Within HSE06 hybrid DFT, a sheet of NbSnS4 is found to have a calculated energy band gap of 0.00 eV.